Simulation summary

With r²SCAN, we obtain for GdNi2Si2 (I4/mmm) a density of 7.33 g/cm³, an energy above competing phases of -55 meV/atom, a cohesive energy of 5.37 eV/atom and a states at Fermi level of 0.62 per eV per atom. Calculations on Br5 I1 Ra3 (Amm2) with r²SCAN+rVV10 yield a density of 6.02 g/cm³, an energy above competing phases of 6 meV/atom and a cohesive energy of 3.99 eV/atom.